First-principles data

crystal & symmetry & method & shear modulus (Hill average) [GPa] & Young's modulus (Hill average) [GPa] & highest zone-centre vibration of the computed cell [cm⁻¹] & energy of mixing from SrPdSe2 and SrNiSe2 in the Cmcm structure [meV/atom] & Poisson's ratio (Hill average) & longitudinal speed of sound in a polycrystal [km/s] \\
\hline
monoclinic Sr$_4$NiPd$_3$Se$_8$ & C2/m, No. 12 & SevenNet-0 (machine-learned potential) & 13.56 & 35.98 & 227.2 & -0.429 & 0.327 & 3.120 \\